In4AlP4As (R3m), +2% biaxial strain in the (11-20) plane, other dimensions held by PBEsol => total energy per atom referenced to zero strain 9.488 meV/atom, avg. in-plane stress (+ = tension) 2.952 GPa
MnAu4 (C2/m) by r2SCAN (remark: not the ground state) => net magnetization 0.00 Bohr magnetons per atom; vs experimental value: MnAu4 (Ni4Mo type, I4/m): saturation moment per atom = 0.83 μB (extrapolated to 0 K)